DFT results

At the r2SCAN meta-GGA level, a Zn atom (bonded to 5 O at 1.97 to 2.28 Å) in amorphous In-Ga-Zn oxide (In:Ga:Zn = 4:1:1) (defect-free, quenched sample 4) (remark: such values missed their lab check; a learned potential made the glass) shows a quadrupole coupling C_Q of ⁶⁷Zn of -17.9 MHz and a field-gradient asymmetry η of 0.80. According to HSE06 on r2SCAN geometries, a Zn atom (bonded to 5 O at 1.94 to 2.21 Å) in a-In–Ga–Zn–O with cation ratio In:Ga:Zn = 3:1:1 (melt-quench model no. 2, without defects) (remark: such values missed their lab check; a learned potential made the glass) has a quadrupole coupling C_Q of ⁶⁷Zn of -14.5 MHz. According to HSE06 on r2SCAN geometries, a Zn atom (with a share of the trapped electrons; neighbours O at 1.94, 2.02 and 2.11 Å; nearest metal Ga at 2.58 Å; 1.56 Å from the defect) at an O vacancy holding one H (charge -1; as H on metal; the missing O was bonded to 1 In and 2 Ga; nearest metals Ga at 1.5 Å, Zn at 1.6 Å, Zn at 2.3 Å, Ga at 2.5 Å and Ga at 3.0 Å) in InGaZnO4 in the amorphous phase (remark: such values missed their lab check; a learned potential made the glass; metals trap two of the electrons, and in HSE06 such forms are almost never as stable as charge +1) has a quadrupole coupling C_Q of ⁶⁷Zn of -16.2 MHz and a field-gradient asymmetry η of 0.80. At the LAK on r2SCAN geometries level, a Zn atom (bonded to 4 O at 1.94 to 2.06 Å) in a-In–Ga–Zn–O with cation ratio In:Ga:Zn = 1:3:6 (melt-quench model no. 1, without defects) (remark: such values missed their lab check; a learned potential made the glass) shows a quadrupole coupling C_Q of ⁶⁷Zn of -19.0 MHz.